PBEsol+D3(BJ) gives the (10-10) surface of Ag3In [P63/mmc] (10.2 Å film) a WF of 4.36 eV.

PBEsol gives a (10-10) film of CoAuSn4 (about 8 Å thick ({211} on the underlying cubic axes), with In for the outermost Sn) (remark: doubtful: a label or description may not fit the structure that was computed) an average DOS within approximately ±0.2 eV of the Fermi level of 0.612 states/eV per atom.

PBEsol+DMFT gives a (11-20)-oriented surface of OsCrKO6 [P312] (slab thickness = 5.1 Å) (remark: not the ground state) a long-time d-shell moment in the paramagnet (maximum over sites) of 1.075 μ_B and a highest instantaneous on-site magnetic moment of the d electrons of 1.839 μ_B.

AM05 gives a neutral vanadium-on-ruthenium antisite (site 1 of 2) in Ru6WV [P-6m2] (vs. pure elements, 24 atoms/cell) (remark: doubtful: it includes the strain energy of another functional's geometry) a defect formation enthalpy ΔH_f of -0.11 eV.

rev-vdW-DF2 predicts that Mo5Ta [P-3m1] has an average DOS within approximately ±0.2 eV of the Fermi level of 0.552 states/eV per atom.

PBEsol gives a (0001)-oriented surface of D024 Pt3Ti [P63/mmc] (slab thickness = 4.5 Å) an average DOS within approximately ±0.2 eV of the Fermi level of 1.222 states/eV per atom.

HSE06 gives a (100)-oriented surface of Sn2Pb3SSe4 [I4/mmm] (slab thickness = 4.2 Å) an ionisation energy of 5.10 eV.

PET-OMat-S (machine-learned potential) gives a neutral platinum-on-iron antisite (site 2 of 3) in NiPt2Co4Fe3 [P4mm] (vs. pure elements, 40 atoms/cell) a defect formation enthalpy ΔH_f of 0.01 eV.

vdW-DF-cx predicts that a (11-20)-oriented surface of CuYS2 [P3m1] (slab thickness = 7.7 Å) (remark: doubtful: it includes the strain energy of another functional's geometry) has a surface energy per unit area of 0.92 J m-2.

HSE06 gives Ag4Pt5 [I4/mmm] an average DOS within approximately ±0.2 eV of the Fermi level of 0.344 states/eV per atom.

N12 predicts that the (001) surface of ZrAuGa [Pnma] (11.8 Å film) has a WF of 3.67 eV.

r2SCAN gives the (110) surface of Hf4RuZn3 [P4/mmm] (9.2 Å film) an average DOS within approximately ±0.2 eV of the Fermi level of 0.711 states/eV per atom.